Formula  Method  Remark  Result
SiFI3 adsorbed on the (111) facet of NiSi2 with Si as the terminating layer  rev-vdW-DF2  -  d(F–Si) in the adsorbate 1.60 Å; d(Si–I) in the adsorbate 2.45 Å
SiCl2F2 on CsCl-type RuSi(110) terminated by both Ru and Si  rev-vdW-DF2  -  d(F–Si) in the adsorbate 1.58 Å; d(Si–Cl) in the adsorbate 2.02 Å
SiFI3 adsorbed on Si-terminated PtSi(011) (axes b < a < c)  rev-vdW-DF2  a pose with a barely broken bond is lower; some starts fell apart, so it may be short-lived  d(F–Si) in the adsorbate 1.60 Å; longest Si-I bond length in the adsorbate 2.45 Å
SiClF3 adsorbed on Si-terminated tetragonal MoSi2(112)  rev-vdW-DF2  -  d(F–Si) in the adsorbate 1.58 Å; d(Si–Cl) in the adsorbate 2.01 Å
SiCl3F adsorbed on Si-terminated IrSi(011) (axes b < a < c)  rev-vdW-DF2  -  d(F–Si) in the adsorbate 1.59 Å; d(Si–Cl) in the adsorbate 2.03 Å
SiF4 adsorbed on the (111) facet of CoSi2 with Si as the terminating layer  rev-vdW-DF2  -  d(F–Si) in the adsorbate 1.57 Å
SiCl3F adsorbed on the (110) facet of Mo3Si with Si as the terminating layer  rev-vdW-DF2  -  d(F–Si) in the adsorbate 1.59 Å; longest Si-Cl bond length in the adsorbate 2.04 Å
SiClF3 adsorbed on the (010) surface of NiSi with mixed Ni/Si termination (lattice parameters b < a < c)  rev-vdW-DF2  -  d(F–Si) in the adsorbate 1.58 Å; d(Si–Cl) in the adsorbate 2.02 Å